When K2Pd3Te4 (Fmmm) is calculated with PBEsol, the calculated ε(lowest unoccupied) − ε(highest occupied) is 0.098 eV.

We ran PBEsol+SOC on Cu₄GdIn (F4̄3m, no. 216) and found that its calculated ε(lowest unoccupied) − ε(highest occupied) is 0.000 eV.

When a tellurium substitutional on zinc in wurtzite OZn (P6₃mc, no. 186) (1 in 18) is calculated with DD-r²SCANH, the calculated ε(lowest unoccupied) − ε(highest occupied) is 2.014 eV.

We ran GFN1-xTB (tight binding) on RuSi7Ge8 (Cm) (close pair) and found that its calculated ε(lowest unoccupied) − ε(highest occupied) is 0.000 eV.

When a nitrogen substitutional on oxygen (site 4 of 5) in ordered Mg₀.₂Zn₀.₈O (R3m, no. 160) (20% N) is calculated with MS2, the calculated ε(lowest unoccupied) − ε(highest occupied) is 0.000 eV.

We ran rev-vdW-DF2 on CuPt₂S₄ (P2/m, no. 10) and found that its calculated ε(lowest unoccupied) − ε(highest occupied) is 0.114 eV.

We ran rVV10 on a neutral missing silicon atom (site 6 of 10) in Si₅Sn (P1, no. 1) (36-atom cell) and found that its calculated ε(lowest unoccupied) − ε(highest occupied) is 0.000 eV.

When a magnesium substitutional on arsenic (next to 3 Pd and 6 Y) in AsPdY (P31m, no. 157) (1 in 9) is calculated with HSE06, the calculated ε(lowest unoccupied) − ε(highest occupied) is 0.000 eV.

When Ta substituting for U in UO3 (P212121) (1 in 8) is calculated with HSE06, the calculated ε(lowest unoccupied) − ε(highest occupied) is 2.183 eV, the total magnetic moment per cell is 1 Bohr magnetons and the highest spin moment of any atom is 0.682 Bohr magnetons.

When a neutral selenium-on-silver antisite in AgCrSe₃Sr (P2₁/m, no. 11) (24-atom cell) is calculated with r²SCANh (remark: doubtful: the moment doesn't fit the electron count, so bands are partly filled on this k-mesh), the calculated ε(lowest unoccupied) − ε(highest occupied) is 0.000 eV, the total magnetic moment per cell is 12 Bohr magnetons and the highest spin moment of any atom is 3.320 Bohr magnetons.

When As substituting for O (site 3 of 4) in SrBi2O4 (C2/m) (1 in 16) is calculated with HSE06+D3(BJ), the calculated ε(lowest unoccupied) − ε(highest occupied) is 0.993 eV, the total magnetic moment per cell is 1 Bohr magnetons and the highest spin moment of any atom is 0.468 Bohr magnetons.

When a neutral As-on-Cr antisite in CrAsTe (P213) (24-atom cell) is calculated with DD-r²SCANH, the calculated ε(lowest unoccupied) − ε(highest occupied) is 0.196 eV, the total magnetic moment per cell is 21 Bohr magnetons and the highest spin moment of any atom is 3.262 Bohr magnetons.

When a phosphorus substitutional on oxygen (site 5 of 5) in CuH₂O₅Se (P1̄, no. 2) (1 in 20) is calculated with DD-r²SCANH, the calculated ε(lowest unoccupied) − ε(highest occupied) is 2.371 eV, the total magnetic moment per cell is 5 Bohr magnetons and the highest spin moment of any atom is 0.825 Bohr magnetons.

We ran HSE06 on a cadmium substitutional on indium (site 2 of 2) in Al₃In₄Sb₇ (Imm2, no. 44) (1 in 8) and found that its calculated ε(lowest unoccupied) − ε(highest occupied) is 0.000 eV.

When a magnesium substitutional on copper in BiCuSe₂ (Pnma, no. 62) (25% Mg) is calculated with MS-B86bl, the calculated ε(lowest unoccupied) − ε(highest occupied) is 0.000 eV.

When S substituting for P in In3NP2 (Imm2) (1 in 10) is calculated with r2SCAN, the calculated ε(lowest unoccupied) − ε(highest occupied) is 0.000 eV.